the gas-phase dissociative electron attachment e⁻ + MoMe(CO) → Mo(CO) + CH3⁻ was studied in PBE0-D3(BJ)//ωB97X-D3(BJ) (remark: not checked against measurements), where its thermochemical onset at 0 K equals 2.61 eV.